r2SCAN meta-GGA run on YScBi2O8 [P2] finished: theoretical density = 7.123 g cm⁻³, average nearest-neighbour interatomic distance = 2.092 angstrom, a-axis length = 5.094 angstrom, b = 5.772 angstrom, c-axis length = 5.400 angstrom, conventional unit-cell parameter β = 93.43 degrees
r2SCAN meta-GGA run on Au8SeF6 [R-3] (remark: doubtful: two programs disagree under PBEsol) finished: theoretical density = 12.20 g cm⁻³, average nearest-neighbour interatomic distance = 2.304 angstrom, c-axis length = 12.94 angstrom
r2SCAN meta-GGA run on Al3As2CuSe2 [No. 115] finished: theoretical density = 4.221 g cm⁻³, average nearest-neighbour interatomic distance = 2.431 angstrom, a-axis length = 3.973 angstrom, c-axis length = 11.27 angstrom, mean bond length between the Se site and its 4 nearest neighbours = 2.426 angstrom
HSE06 hybrid DFT run on LaScCN2O2 [P3m1] finished: theoretical density = 4.291 g cm⁻³, average nearest-neighbour interatomic distance = 1.757 angstrom, a-axis length = 3.750 angstrom, c-axis length = 8.132 angstrom, mean bond length between the Sc site and its 4 nearest neighbours = 2.170 angstrom
r2SCAN meta-GGA run on HfScZnGa intermetallic [No. 216] finished: theoretical density = 8.260 g cm⁻³, average nearest-neighbour interatomic distance = 2.861 angstrom, a-axis length = 6.606 angstrom, mean bond length between the Sc site and its 12 nearest neighbours = 3.008 angstrom
r2SCAN meta-GGA run on beryllium mercury zinc sulfide (BeHgZnS3) [No. 44] finished: theoretical density = 5.249 g cm⁻³, average nearest-neighbour interatomic distance = 2.278 angstrom, a-axis length = 3.738 angstrom, b = 3.748 angstrom, c-axis length = 16.76 angstrom, mean bond length between the S site and its 4 nearest neighbours = 2.344 angstrom
r2SCAN meta-GGA run on lanthanum zinc germanide (LaZn2Ge2) [No. 12] finished: theoretical density = 6.938 g cm⁻³, average nearest-neighbour interatomic distance = 2.708 angstrom, a-axis length = 5.941 angstrom, b = 5.937 angstrom, c-axis length = 6.355 angstrom, conventional unit-cell parameter β = 117.6 degrees
r2SCAN meta-GGA run on Zn4SiGe3N8 [P1] finished: theoretical density = 5.810 g cm⁻³, average nearest-neighbour interatomic distance = 1.863 angstrom, a-axis length = 5.145 angstrom, b = 5.392 angstrom, c-axis length = 6.383 angstrom, average nearest-neighbor distance around Si (CN = 4) = 1.755 angstrom
r2SCAN meta-GGA run on yttrium nickel silicide (YNi4Si) [No. 65] finished: theoretical density = 7.319 g cm⁻³, average nearest-neighbour interatomic distance = 2.428 angstrom, a-axis length = 5.029 angstrom, b = 8.117 angstrom, c-axis length = 3.910 angstrom, mean bond length between the Si site and its 8 nearest neighbours = 2.363 angstrom
HSE06 hybrid DFT run on ClF5Pb2 [No. 107] finished: theoretical density = 4.580 g cm⁻³, average nearest-neighbour interatomic distance = 2.167 angstrom, a-axis length = 6.267 angstrom, c-axis length = 10.06 angstrom, nearest-neighbor distance averaged over F atoms = 2.087 angstrom, nearest-neighbor distance averaged over Cl atoms = 2.420 angstrom
r2SCAN meta-GGA run on BeCdSn2Sb4 [I-4] finished: theoretical density = 5.591 g cm⁻³, average nearest-neighbour interatomic distance = 2.612 angstrom, a-axis length = 6.292 angstrom, c-axis length = 12.69 angstrom, average Sb-site bond length (first coordination sphere) = 2.485 angstrom
r2SCAN meta-GGA run on BeCdGeO3S [No. 1] finished: theoretical density = 4.571 g cm⁻³, average nearest-neighbour interatomic distance = 1.788 angstrom, a-axis length = 4.667 angstrom, b = 4.939 angstrom, c-axis length = 5.352 angstrom, average nearest-neighbor distance around O (CN = 2) = 1.670 angstrom
r2SCAN meta-GGA run on ZrAg2 intermetallic [No. 139] finished: theoretical density = 9.017 g cm⁻³, average nearest-neighbour interatomic distance = 2.892 angstrom, a-axis length = 3.539 angstrom, c-axis length = 9.028 angstrom, mean bond length between the Zr site and its 10 nearest neighbours = 2.950 angstrom
r2SCAN meta-GGA run on Bi2CaO3S [No. 8] finished: theoretical density = 6.001 g cm⁻³, average nearest-neighbour interatomic distance = 2.234 angstrom, a-axis length = 11.24 angstrom, b = 3.562 angstrom, c-axis length = 7.652 angstrom, conventional unit-cell parameter β = 103.6 degrees
r2SCAN meta-GGA run on lutetium scandium nitride (LuScN2) [No. 156] finished: theoretical density = 8.350 g cm⁻³, average nearest-neighbour interatomic distance = 2.301 angstrom, a-axis length = 3.268 angstrom, c-axis length = 15.99 angstrom, mean bond length between the Lu site and its 6 nearest neighbours = 2.337 angstrom
r2SCAN meta-GGA run on K4LiI5 [R-3m] finished: theoretical density = 3.238 g cm⁻³, average nearest-neighbour interatomic distance = 3.420 angstrom, a-axis length = 4.830 angstrom, c-axis length = 60.76 angstrom, mean bond length between the K site and its 6 nearest neighbours = 3.511 angstrom